## 2H-MoS₂, point defect Gd_Mo
r2SCAN+rVV10 with HSE06 band edges results
remark: a charge may not be stable; this method missed its lab check; 4f levels left out
(3-/2-) thermodynamic transition level above the valence band edge: 1.41 eV
(3-/2-) thermodynamic transition level below the conduction band edge: 0.07 eV

## substitutional defect Cd_Ga in an unsupported GaS sheet one monolayer thick
r2SCAN+rVV10 with spin–orbit coupling results
remark: such values missed their lab check
(0/+) thermodynamic transition level above the valence band edge: 0.15 eV
(0/+) thermodynamic transition level below the conduction band edge: 2.65 eV
Fermi-level position of the +1/0 charge-state transition, with the vacuum level as zero: -6.34 eV
(-/0) thermodynamic transition level above the valence band edge: 0.95 eV
(-/0) thermodynamic transition level below the conduction band edge: 1.86 eV
Fermi-level position of the 0/-1 charge-state transition, with the vacuum level as zero: -5.54 eV

## rutile GeO2 (space group P42/mnm), Na on Ge's site
r2SCAN with HSE06 band edges + a polaron self-interaction correction results
remark: an unsure finite-size correction; the host's gap may be too narrow
(3-/2-) thermodynamic transition level above the valence band edge: 1.96 eV
(3-/2-) thermodynamic transition level below the conduction band edge: 1.79 eV

## cubic SrTiO₃, point defect Ru_Ti
r2SCAN with HSE06 band edges results
remark: less sure for a partly filled d or f shell; a charge may not be stable; the host's gap is unsure
(-/0) thermodynamic transition level above the valence band edge: 2.41 eV
(-/0) thermodynamic transition level below the conduction band edge: 0.92 eV
(2-/-) thermodynamic transition level above the valence band edge: 2.55 eV
(2-/-) thermodynamic transition level below the conduction band edge: 0.78 eV

## greenockite (CdS), point defect Si_Cd
r2SCAN+rVV10 with HSE06 band edges + a hydrogenic model with r2SCAN's band mass results
(+/2+) thermodynamic transition level above the valence band edge: 2.11 eV
(+/2+) thermodynamic transition level below the conduction band edge: 0.12 eV
(0/+) thermodynamic transition level above the valence band edge: 2.20 eV
(0/+) thermodynamic transition level below the conduction band edge: 0.03 eV

## B-Ta₂O₅ (space group C2/c, no. 15), point defect Sb_Ta
HSE results
remark: the host's gap is unsure
(0/+) thermodynamic transition level above the valence band edge: 0.63 eV
(0/+) thermodynamic transition level below the conduction band edge: 4.13 eV
(2-/0) thermodynamic transition level above the valence band edge: 3.83 eV
(2-/0) thermodynamic transition level below the conduction band edge: 0.93 eV

## interstitial Al atom in amorphous hydrogenated silicon carbonitride, a-SiCN:H, containing 21 at.% H, averaged over the lowest-energy site in each cell
PBEsol on r2SCAN geometries results
remark: not checked against measurements; the glass is a bond-switching model; the guest binds to a flaw of the glass in some cells; inside a band
(+/3+) thermodynamic transition level above the valence band edge: -0.14 eV

## hexagonal La₂O₃, point defect Mn_La, N↑ − N↓ equivalent to 4 μB at q = 0 and 5 μB at q = -1
r²SCAN results
remark: this method missed its lab check
(-/0) thermodynamic transition level above the valence band edge: 1.93 eV
(-/0) thermodynamic transition level below the conduction band edge: 2.30 eV

## B₄C (space group Cm, no. 8), point defect Wᵢ
DD-RSH-CAM results
remark: a lower state may be missing; spin-orbit coupling matters here, and is left out; less sure for a partly filled d or f shell; this method missed its lab check
(-/0) thermodynamic transition level above the valence band edge: 2.74 eV
(-/0) thermodynamic transition level below the conduction band edge: 1.27 eV
(2-/-) thermodynamic transition level above the valence band edge: 3.22 eV
(2-/-) thermodynamic transition level below the conduction band edge: 0.80 eV

## HfZrO₄ (space group Cmmm, no. 65), point defect Ti_Hf
HSE results
remark: less sure for a partly filled d or f shell; a charge may not be stable; the carriers may be the host's own; the host's gap may be too narrow; this method missed its lab check
(2-/-) thermodynamic transition level above the valence band edge: 5.04 eV
(2-/-) thermodynamic transition level below the conduction band edge: 0.28 eV

## an adatom of H on free-standing monolayer 1T-HfSe2
HSE results
remark: depends on the cell's size; the same atoms are lower as another defect; one charge is never the lowest in HSE06 (negative U); such values missed their lab check
(-/0) thermodynamic transition level above the valence band edge: 1.07 eV
(-/0) thermodynamic transition level below the conduction band edge: 0.30 eV
Fermi-level position of the 0/-1 charge-state transition, with the vacuum level as zero: -5.07 eV

## trigonal LiNbO₃, point defect W_Li
HSE results
remark: spin-orbit coupling matters here, and is left out; less sure for a partly filled d or f shell; an unsure finite-size correction; the host's gap is unsure
(4+/5+) thermodynamic transition level above the valence band edge: 3.53 eV
(4+/5+) thermodynamic transition level below the conduction band edge: 1.70 eV

## zinc-blende SiGe (space group F4̄3m, no. 216), point defect Siᵢ, atomically ordered alloy, net magnetization 0 μB/cell (q = +2), 1 μB/cell (q = +1)
HSE results
remark: it has rearranged away from the named sites; one charge is never the lowest (negative U)
(+/2+) thermodynamic transition level above the valence band edge: 0.80 eV
(+/2+) thermodynamic transition level below the conduction band edge: 0.29 eV

## Ti interstitial inside the layer of free-standing monolayer 2H-MoTe₂
r2SCAN+rVV10 results
remark: such values missed their lab check
(2-/-) thermodynamic transition level above the valence band edge: 1.62 eV
(2-/-) thermodynamic transition level below the conduction band edge: -0.45 eV
Fermi-level position of the -1/-2 charge-state transition, with the vacuum level as zero: -3.46 eV

## Ga_Ge substitutional impurity in free-standing monolayer GeSe with a puckered honeycomb lattice
rev-vdW-DF2 results
remark: such values missed their lab check
(-/0) thermodynamic transition level above the valence band edge: 0.44 eV
(-/0) thermodynamic transition level below the conduction band edge: 0.75 eV
Fermi-level position of the 0/-1 charge-state transition, with the vacuum level as zero: -4.27 eV

## free-standing h-BN monolayer with an Y adatom
HSE results
remark: the electrons may not be bound; such values missed their lab check
(-/0) thermodynamic transition level above the valence band edge: 5.34 eV
Fermi-level position of the 0/-1 charge-state transition, with the vacuum level as zero: -1.23 eV

## O₂_S in free-standing monolayer 1T-SnS₂
rev-vdW-DF2 results
remark: one charge is never the lowest in HSE06 (negative U); such values missed their lab check
(+/2+) thermodynamic transition level above the valence band edge: 0.10 eV
(+/2+) thermodynamic transition level below the conduction band edge: 1.38 eV
Fermi-level position of the +2/+1 charge-state transition, with the vacuum level as zero: -6.84 eV
(0/+) thermodynamic transition level above the valence band edge: -0.10 eV
(0/+) thermodynamic transition level below the conduction band edge: 1.59 eV
Fermi-level position of the +1/0 charge-state transition, with the vacuum level as zero: -7.05 eV

## freestanding monolayer 2H-WSe₂ with N₂ at the Se site
dielectric-dependent range-separated hybrid r2SCAN results
remark: the same atoms are lower as another defect; such values missed their lab check
(0/+) thermodynamic transition level above the valence band edge: 0.44 eV
(0/+) thermodynamic transition level below the conduction band edge: 2.14 eV
Fermi-level position of the +1/0 charge-state transition, with the vacuum level as zero: -5.33 eV
(-/0) thermodynamic transition level above the valence band edge: 2.38 eV
(-/0) thermodynamic transition level below the conduction band edge: 0.19 eV
Fermi-level position of the 0/-1 charge-state transition, with the vacuum level as zero: -3.38 eV

## substitutional N at the O site in a-InGaZnO with In:Ga:Zn = 1:4:1, 3-fold O site, pre-defect distances 1.83/1.87 Å to Ga and 2.25 Å to In
HSE results
remark: a learned potential made the glass; not checked against measurements, and a related check on crystals missed; one site in one model
(-/+) thermodynamic transition level above the valence band edge: 1.97 eV

## beta-Si₃N₄, point defect Pd_Si, N↑ − N↓ equivalent to 1 μB at q = +1 and 2 μB at q = 0
r²SCAN results
remark: the spin is unsure; this method missed its lab check
(0/+) thermodynamic transition level above the valence band edge: 0.07 eV
(0/+) thermodynamic transition level below the conduction band edge: 4.91 eV

## beta-SiC, point defect Ru_Si
DD-RSH-CAM results
remark: less sure for a partly filled d or f shell; a charge may not be stable
(+/2+) thermodynamic transition level above the valence band edge: 0.15 eV
(+/2+) thermodynamic transition level below the conduction band edge: 2.29 eV

## wurtzite ZnO (space group P63mc), vacancy of O, net spin 0 μB at charge +2 and 1 μB at charge +1
HSE results
remark: one charge is never the lowest (negative U)
(+/2+) thermodynamic transition level above the valence band edge: 1.91 eV
(+/2+) thermodynamic transition level below the conduction band edge: 0.63 eV

## alpha-GeTe (space group R3m), interstitial Mn
DD-RSH-CAM results
remark: a lower state may be missing; spin-orbit coupling matters here, and is left out; a less sure level; may be too deep; less sure for a partly filled d or f shell; this method missed its lab check
(+/2+) thermodynamic transition level above the valence band edge: 0.38 eV
(+/2+) thermodynamic transition level below the conduction band edge: 0.16 eV

## ZnInGaO₄ (space group R3m, no. 160), point defect K_In
HSE results
remark: may be too deep; the host's gap may be too narrow
(-/0) thermodynamic transition level above the valence band edge: 0.21 eV
(-/0) thermodynamic transition level below the conduction band edge: 2.83 eV
(2-/-) thermodynamic transition level above the valence band edge: 0.99 eV
(2-/-) thermodynamic transition level below the conduction band edge: 2.05 eV